Ca$_2$Hf$_3$O$_8$ (#12), sodium interstitial ($\mathrm{Na_{i}}$) | r2SCAN, against HSE06's band edges | donor depth below E$_c$: 0.60 eV | depth of the defect's deepest level from the nearer band edge: 0.60 eV
KTiTaO$_5$ (#62) | DFT-r2SCAN | elongation ratio of the Wulff shape: 1.14 | flatness of the crystal's equilibrium form: 2.22 | Wulff area ratio A$_{hkl}$/A$_{total}$ for the dominant form: 52 % | area-averaged γ of the equilibrium crystal shape (ECS): 0.57 J/m² | nanoparticle formation energy (size 5 nm): -2.982 eV per atom | ECS sphericity: 0.79
TiMnGa$_2$(111) surface (#123) | DFT-r2SCAN | γ$_{surf}$: 1.42 J/m²
Sc$_{15}$IrMo$_8$O$_{48}$(100) surface (#42) | DFT-r2SCAN | γ$_{surf}$: 0.95 J/m²
V$_5$Mo$_4$Al (#123) | r2SCAN+rVV10 | B$_0$: 204 GPa
Ti6GaC (R-3), interstitial Cl | DFT-r2SCAN | Cl binding energy (one added atom): -0.08 eV | volume occupied by a single inserted Cl atom: 19.2 Å^3 | ΔM$_{tot}$ of the cell on adding one Cl atom: -4.65 Bohr magnetons
Gd$_4$C$_2$Cl$_5$ (#71) | DFT-r2SCAN | volume: 22.0 Å3/atom
Mn$_2$Ni$_5$Ge (#123) | DFT-r2SCAN | G-modulus: 79 GPa | elastic modulus: 206 GPa
Hf$_4$C$_3$ (#15) | DFT-r2SCAN | volumetric mass density: 12.47 g/cc | energy above the convex hull of competing phases: -5 meV/atom | crystal binding energy relative to isolated atoms: 7.94 eV per atom | DOS at the Fermi level: 0.25 per eV per atom
MgHgTe2 (I-42d) | r2SCAN+rVV10 | volumetric mass density: 5.86 g/cc | energy above the convex hull of competing phases: 15 meV/atom | crystal binding energy relative to isolated atoms: 2.47 eV per atom
FeAs$_2$O$_6$ (#162) | r2SCAN+U | computed smallest valence-to-conduction band separation at the same k-point: 1.87 eV | computed band gap including spin-orbit coupling: 1.87 eV
PbTi$_2$SnO$_6$ (#38) | DFT-r2SCAN | volumetric mass density: 6.40 g/cc | crystal binding energy relative to isolated atoms: 5.76 eV per atom
Sc$_4$Hf$_{12}$H (#156), non-spin-polarized | DFT-r2SCAN | volumetric mass density: 10.60 g/cc | crystal binding energy relative to isolated atoms: 5.66 eV per atom | DOS at the Fermi level: 0.638 per eV per atom
layered perovskite Li$_2$SrTa$_2$O$_7$ (#139) | DFT-r2SCAN | magnetization M: 0.00 μB/atom
ThHf$_2$N$_3$(0001) surface (#164) | DFT-r2SCAN | γ$_{surf}$: 2.30 J/m²
Cu$_6$ZnGe (#123) | r2SCAN+rVV10 | magnetization M: 0.00 μB/atom
Bi$_{14}$O$_{20}$(SO$_4$) (#8), magnesium-for-bismuth substitution ($\mathrm{Mg_{Bi}}$) | the study of a defect (r2SCAN, against HSE06's band edges) | formation energy of the defect with the Fermi level at mid-gap, under growth conditions that favour it: 0.58 eV
TiV$_2$O$_4$ (#227) | DFT-HSE06 | volume: 10.9 Å3/atom
BeZnGe$_2$As$_4$ (#121) | r2SCAN+rVV10 | G-modulus: 51 GPa | elastic modulus: 125 GPa
HfMoO$_4$(11-1) surface (#14) | r2SCAN+rVV10 | γ$_{surf}$: 2.05 J/m²
GaAl$_2$N$_3$ (#8) | r2SCAN+rVV10 | volumetric mass density: 4.29 g/cc | energy above the convex hull of competing phases: 6 meV/atom | crystal binding energy relative to isolated atoms: 5.50 eV per atom
ZrNi$_2$Rh (#123) | DFT-r2SCAN | G-modulus: 96 GPa | elastic modulus: 247 GPa
La$_2$Pd$_4$Al$_3$(130) surface (#64) | DFT-PBEsol | γ$_{surf}$: 1.28 J/m²
CuHf$_6$N$_4$ (#63) | DFT-r2SCAN | magnetization M: 0.00 μB/atom
Ca$_2$Pd$_2$Pt$_2$P$_3$ (#119) | DFT-r2SCAN | volumetric mass density: 8.02 g/cc | energy above the convex hull of competing phases: -13 meV/atom | crystal binding energy relative to isolated atoms: 4.83 eV per atom | DOS at the Fermi level: 0.34 per eV per atom
Al$_5$Sb$_3$Te$_3$ (#25), neutral aluminum vacancy ($\mathrm{V_{Al}}$), Al-rich limit | r2SCAN+rVV10 | defect formation energy: 2.13 eV
CrSi2-type HfSn$_2$ | DFT-r2SCAN | B$_0$: 102 GPa
ScZr3Sb2 (I4mm), (001) surface | DFT-r2SCAN | γ$_{surf}$: 1.07 J/m²
Na$_2$Ca$_3$Cl$_8$ (#166) | PBEsol ΔSCF | Stokes shift of the Ce³⁺ emission: 0.20 eV
CoPd$_8$(211) surface (#139) | DFT-r2SCAN | γ$_{surf}$: 1.77 J/m²
Rb2Sb4S7 (P21/c), neutral S vacancy | DFT-r2SCAN | change in total cell magnetization due to one vacancy: 0.00 Bohr magnetons
TiAu4 (I4/m) | DFT-r2SCAN | volume: 17.0 Å3/atom